Computed values

Within DFT-LDA, a 2D sheet of Hf2N2IBr (bilayer, 180° twist, I on top of Hf) (remark: doubtful) is found to have an electron affinity of 5.0 eV.

A sheet of InGaSeTe was studied in DFT-LDA (remark: doubtful), where its electron affinity equals 4.8 eV.